Calculated properties

HSE06 predicts that a PdAgO2(100) slab (C2/m, No. 12) (film thickness 11.5 Å) has a valence band maximum below the vacuum level of 4.71 eV.